Simulation summary

r²SCAN+rVV10 run on Ge₂Sb₂S₅ (space group P-3m1) finished: directionally averaged hole effective mass (harmonic mean) = 0.303 m_0